We ran vdW-DF3-opt1 on PtTlF6 (C2/m) and found that its near-Fermi-level density of states (DOS, window half-width ≈ 0.2 eV) is 0.232 states/eV per atom.
We ran r2SCAN meta-GGA on AuSrZn (No. 74) and found that its near-Fermi-level density of states (DOS, window half-width ≈ 0.2 eV) is 0.572 states/eV per atom, its unscreened plasma energy averaged over polarisation directions is 5.572 eV and its product of resistivity and electron mean free path, averaged over directions is 11.31 10⁻¹⁶ Ω m².
When In4GaAsBi4 (Imm2) is calculated with DFT-LDA, the near-Fermi-level density of states (DOS, window half-width ≈ 0.2 eV) is 0.084 states/eV per atom.
When Bi2Na (No. 227) is calculated with r2SCAN meta-GGA (remark: doubtful), the near-Fermi-level density of states (DOS, window half-width ≈ 0.2 eV) is 0.580 states/eV per atom.
We ran DFT (PBEsol) on CuAl2-type iron digermanide (-1.6% [001] uniaxial strain) and found that its near-Fermi-level density of states (DOS, window half-width ≈ 0.2 eV) is 0.461 states/eV per atom, its degree of spin polarisation around E_F is -25.09 %, its largest on-site spin moment is 1.200 Bohr magnetons, its strain energy is 3.015 meV per atom and its longitudinal stress in uniaxial tension (+) or compression (−) is -4.490 GPa. Experimentally, unstrained FeGe2 (I4/mcm) has an ordered moment of 1 μB (for Fe, 4.2 K, approximate).
When Mo4NbTa (No. 35) is calculated with OFR2, the near-Fermi-level density of states (DOS, window half-width ≈ 0.2 eV) is 0.549 states/eV per atom.
We ran vdW-DF-cx on Sn2Pb3Si3 (Cmm2) (-0.5% biaxial strain in the (001) plane) and found that its near-Fermi-level density of states (DOS, window half-width ≈ 0.2 eV) is 0.181 states/eV per atom, its strain energy is 0.291 meV per atom and its average in-plane normal stress (+ tensile, − compressive) is -0.276 GPa.
We ran optB86b-vdW on BaGaPtSn2 (No. 107) and found that its near-Fermi-level density of states (DOS, window half-width ≈ 0.2 eV) is 0.352 states/eV per atom.
We ran rMS-RPBEl on RuCoNiAl3 (P4mm) and found that its near-Fermi-level density of states (DOS, window half-width ≈ 0.2 eV) is 0.350 states/eV per atom.
We ran r2SCAN meta-GGA on CNNb2Zr2 (No. 156) and found that its near-Fermi-level density of states (DOS, window half-width ≈ 0.2 eV) is 0.632 states/eV per atom.
When NbZnZr (No. 107) is calculated with r2SCAN meta-GGA (remark: doubtful), the near-Fermi-level density of states (DOS, window half-width ≈ 0.2 eV) is 0.960 states/eV per atom and the mean magnitude of the group velocity on the Fermi surface is 2.992 10⁵ m/s.
We ran r2SCAN meta-GGA on CsCl-type cobalt monosilicide (applied [001]–[110] shear of +6.75%) and found that its near-Fermi-level density of states (DOS, window half-width ≈ 0.2 eV) is 0.542 states/eV per atom, its mean magnitude of the group velocity on the Fermi surface is 2.404 10⁵ m/s, its degree of spin polarisation around E_F is -66.99 %, its largest on-site spin moment is 0.955 Bohr magnetons, its strain energy is 15.71 meV per atom and its shearing stress is 7.072 GPa.
We ran DFT (PBEsol) on Co2C (dicobalt carbide) (No. 58) (-2.4% [100] uniaxial strain) and found that its near-Fermi-level density of states (DOS, window half-width ≈ 0.2 eV) is 0.876 states/eV per atom, its strain energy is 3.564 meV per atom and its longitudinal stress in uniaxial tension (+) or compression (−) is -5.402 GPa.
We ran HSE06 hybrid DFT on Mo7Nb (No. 123) and found that its near-Fermi-level density of states (DOS, window half-width ≈ 0.2 eV) is 0.459 states/eV per atom.
When CuAu (Pmma) is calculated with r2SCAN meta-GGA, the near-Fermi-level density of states (DOS, window half-width ≈ 0.2 eV) is 0.267 states/eV per atom and the mean magnitude of the group velocity on the Fermi surface is 10.86 10⁵ m/s.
When α-PtTi (applied [100]–[010] shear of +3.38%) is calculated with r2SCAN meta-GGA, the near-Fermi-level density of states (DOS, window half-width ≈ 0.2 eV) is 0.870 states/eV per atom, the mean magnitude of the group velocity on the Fermi surface is 3.651 10⁵ m/s, the strain energy is 3.988 meV per atom and the shearing stress is 2.405 GPa.